## HNCO on an otherwise clean Cu(111) surface, coverage 1.14 per nm², intact
vdW-DF2 results
shortest bond from adsorbate C to surface Cu: 2.03 Å